Relaxed structures from a DFT study of these cases:
- solid V(C8H11)2 (C8H11 has SMILES CC1(C)C=C[CH-]C=C1); molecular crystal
- gaseous V(C8H11)2 (C8H11 has SMILES CC1(C)C=C[CH-]C=C1)

They can include metastable forms, forms that only their symmetry keeps from distorting, and reference structures, such as a clean host or a free molecule. Many lattices were held, and may come from another functional.

The crystal (V(C8H11)2, net moment 4 μB), relaxed in rev-vdW-DF2 with the lattice free:
{"group": "P2_1/c", "cell": {"a": 13.012, "b": 8.941, "c": 12.056, "beta": 104.83}, "sites": [["C", "4e", 0.0355, 0.1672, 0.7528], ["C", "4e", 0.0419, 0.1901, 0.075], ["C", "4e", 0.1013, 0.1972, 0.6665], ["C", "4e", 0.1207, 0.0502, 0.6076], ["C", "4e", 0.1998, 0.0509, 0.5466], ["C", "4e", 0.2118, 0.2408, 0.2269], ["C", "4e", 0.2471, 0.6435, 0.346], ["C", "4e", 0.2594, 0.6696, 0.6921], ["C", "4e", 0.2852, 0.1554, 0.5751], ["C", "4e", 0.2904, 0.5229, 0.4181], ["C", "4e", 0.2913, 0.2399, 0.1657], ["C", "4e", 0.3227, 0.7374, 0.2936], ["C", "4e", 0.3861, 0.0465, 0.9088], ["C", "4e", 0.3897, 0.6569, 0.8862], ["C", "4e", 0.3956, 0.6257, 0.2535], ["C", "4e", 0.4392, 0.5054, 0.3269], ["H", "4e", 0.0192, 0.228, 0.2936], ["H", "4e", 0.0304, 0.083, 0.1157], ["H", "4e", 0.0369, 0.7342, 0.4709], ["H", "4e", 0.0414, 0.6159, 0.7907], ["H", "4e", 0.0569, 0.5327, 0.0884], ["H", "4e", 0.077, 0.09, 0.8207], ["H", "4e", 0.0877, 0.1686, 0.0115], ["H", "4e", 0.1718, 0.6938, 0.3507], ["H", "4e", 0.2039, 0.5401, 0.987], ["H", "4e", 0.2064, 0.5899, 0.72], ["H", "4e", 0.2101, 0.7412, 0.6247], ["H", "4e", 0.2185, 0.1666, 0.3007], ["H", "4e", 0.2452, 0.0304, 0.9724], ["H", "4e", 0.3132, 0.6047, 0.6532], ["H", "4e", 0.338, 0.5744, 0.9135], ["H", "4e", 0.3515, 0.1449, 0.5355], ["H", "4e", 0.3634, 0.1724, 0.1948], ["H", "4e", 0.414, 0.1474, 0.9581], ["H", "4e", 0.4318, 0.7213, 0.9622], ["H", "4e", 0.4331, 0.6612, 0.1861], ["H", "4e", 0.4491, 0.5959, 0.8526], ["H", "4e", 0.4936, 0.5591, 0.6867], ["V", "4e", 0.2724, 0.0373, 0.7348]]}

A free molecule (16 C, 22 H and 1 V atoms, net moment 1 μB), relaxed in rev-vdW-DF2:
39
pbc="F F F"
H 2.185 3.311 -2.277
H 1.455 2.01 -3.261
H 0.466 3.417 -2.773
H 0.275 2.533 0.887
H 1.507 3.598 0.154
H -0.197 3.724 -0.352
H -2.569 -1.678 3.189
H -0.947 -2.43 3.161
H -2.305 -3.212 2.301
H -2.591 -0.617 -0.428
H -3.525 -0.644 1.089
H -3.248 -2.158 0.19
H 1.041 -1.693 -2.689
H 2.41 -1.161 2.006
H -1.152 -0.531 -2.608
H 2.995 -0.8 -1.416
H 0.924 0.719 2.653
H 1.574 -2.98 0.512
H -1.392 1.657 -1.379
H 2.777 1.362 -0.144
H -1.498 0.733 1.951
H -0.829 -2.974 -0.242
C 1.265 2.728 -2.451
C 0.592 3.017 -0.049
C -1.853 -2.242 2.567
C -2.79 -1.199 0.484
C 0.973 -0.714 -2.213
C 1.35 -1.207 1.753
C -0.277 -0.036 -2.175
C 2.087 -0.198 -1.495
C 0.49 -0.14 2.133
C 0.869 -2.246 0.911
C -0.424 1.151 -1.428
C 1.941 0.991 -0.744
C -0.845 -0.102 1.679
C -0.469 -2.209 0.453
C 0.845 1.99 -1.158
C -1.508 -1.441 1.29
V 0.399 -0.33 -0.079
